Simulation summary

According to PBEsol on HSE06 geometries, a C atom occupying an O lattice site complexed with a P atom occupying a Si lattice site in low quartz (silica) (charge 0, spin 1/2, about C1 symmetry, nucleus: O with 1 P at 1.57 Å and 1 Si at 1.64 Å, 2.65 Å from the atom with the most spin) has a ¹⁷O isotropic hyperfine coupling constant of -25.7 MHz, an electron–nuclear dipolar coupling constant T for ¹⁷O (A∥ = A_iso + 2T) of -7.11 MHz, a ¹⁷O quadrupole coupling constant of -6.81 MHz and a net unpaired spin inside the atomic Voronoi polyhedron of 0.044 electrons.